Calculated properties

zinc-blende GaAs in F-43m, B on Ga's site next to a vacancy of Ga, charge -1, spin 1, about Cs symmetry, nucleus: As with 4 Ga at 2.45 to 2.48 Å, 7.9 Å from the atom with the most spin, mean of 2 alike
functional: r2SCAN on HSE06 geometries
⁷⁵As nuclear quadrupole coupling constant: 11.9 MHz
spin-up minus spin-down electron count in the atom's Voronoi cell: 0.042 electrons